Simulation summary

According to r²SCAN-D4/SMD//B3LYP-D4, the breaking of the Si-Ge bond in a cluster model of SiGe, SiH2(GeH3)-GeH3, on reaction with F⁻ in the aqueous phase (4 further explicit waters, etchant at 1 mol/L, associative path) (remark: this method missed its lab check; the change with temperature is unreliable; ωB97M-V's barriers for Ge and SiGe are far above those from measured etch rates) has a log10 of the Eyring rate per bond in s⁻¹ (80 °C, 1 mol/L of etchant) of 0.6.

At the LC-ωPBE-D3(BJ)/SMD//B3LYP-D4 level, the aqueous-phase reaction in which the HO2⁻ anion oxidizes the Si-H bond of a Si(SiH3)F2-H cluster used to model silicon (3 further explicit waters, etchant at 1 mol/L, multistep oxidation) (remark: this method missed its lab check; the change with temperature is unreliable) shows a log10 of the Eyring rate per bond in s⁻¹ (80 °C, 1 mol/L of etchant) of -0.9.

At the LC-ωPBE-D3(BJ)/SMD//B3LYP-D4 level, the aqueous cleavage of the Si-O bond of Si(OH)3-OSn(OH)3 (a cluster model of a silicate of Sn) by H3PO4 (3 further explicit waters, etchant at 1 mol/L, associative path) (remark: this method missed its lab check; the metal has fewer neighbors than in many solids, so may react far more easily than its film; the metal may hold too few waters; forms with a further bridge, which can be much lower, were left out) shows a log10 of the Eyring rate per bond in s⁻¹ (25 °C, 1 mol/L of etchant) of 3.8.

At the LC-ωPBE-D3(BJ)/SMD//B3LYP-D4 level, the splitting of the silicon model compound Si(SiH3)(OH)2-SiH3 at the Si-Si bond by HF in water (6 further explicit waters, etchant at 1 mol/L, associative path) (remark: this method missed its lab check; the change with temperature is unreliable; rough, as its top isn't a saddle) shows a log10 of the Eyring rate per bond in s⁻¹ (80 °C, 1 mol/L of etchant) of -1.9.

At the ωB97M-V/C-PCM//B3LYP-D4 level, the aqueous cleavage of the Ge-Si bond of GeH2-Si on an edge of a ten-atom cage cut from silicon and capped with H, as on a (100) face, with Si elsewhere (a cluster model of SiGe) by HF2⁻ (3 further explicit waters, etchant at 1 mol/L, direct path with no adduct) (remark: this method missed its lab check; the change with temperature is unreliable; ωB97M-V's barriers for Ge and SiGe are far above those from measured etch rates) shows a log10 of the Eyring rate per bond in s⁻¹ (80 °C, 1 mol/L of etchant) of -12.5.

According to LC-ωPBE-D3(BJ)/SMD//B3LYP-D4, the aqueous cleavage of the Si-N bond of SiCl(OH)2-NHSiH3 (a cluster model of nitride with leftover Cl) by H3PO4 with H3O⁺ (3 further explicit waters, etchant at 1 mol/L, its parts already together, associative path) (remark: this method missed its lab check; the change with temperature is unreliable; ωB97M-V's Si-N barriers are far below those from measured etch rates) has a log10 of the Eyring rate per bond in s⁻¹ (80 °C, 1 mol/L of preassociated etchant) of 6.2 and a log10 of the Eyring rate per bond in s⁻¹ (160 °C, 1 mol/L of preassociated etchant) of 5.4.

According to r²SCAN-D4/SMD//B3LYP-D4, the aqueous cleavage of the Hf-O bond of Hf(OH)3-OHf(OH)3 (a cluster model of HfO2) by H3PO4 (3 further explicit waters, etchant at 1 mol/L, a path on which the metal first binds the new group) (remark: this method missed its lab check; the metal has fewer neighbors than in many solids, so may react far more easily than its film; the metal may hold too few waters; ωB97M-V's barriers on metals are below measured ones; forms with a further bridge, which can be much lower, were left out) has a log10 of the Eyring rate per bond in s⁻¹ (25 °C, 1 mol/L of etchant) of 4.3.

According to r²SCAN-D4/SMD//B3LYP-D4, H2PO4⁻-induced rupture of the Si–O linkage of SiF3-OH in aqueous medium (3 further explicit waters, etchant at 1 mol/L, associative path) (remark: this method missed its lab check; the change with temperature is unreliable) has a log10 of the Eyring rate per bond in s⁻¹ (80 °C, 1 mol/L of etchant) of 6.8 and a log10 of the Eyring rate per bond in s⁻¹ (160 °C, 1 mol/L of etchant) of 7.7.